Formula, Space group, Theory, "Volume by a learned potential, on a structure that it relaxed and DFT didn't [Å³ per atom]", "Formation energy by a learned potential, on a structure that it relaxed and DFT didn't [eV per atom]", "Energy above rivals by a learned potential, on a structure that it relaxed and DFT didn't [meV per atom]"
Be₃K₂P₃, P6₃/mcm, "a learned potential, on a structure that the potential relaxed and DFT didn't", 22.74, -0.320, 206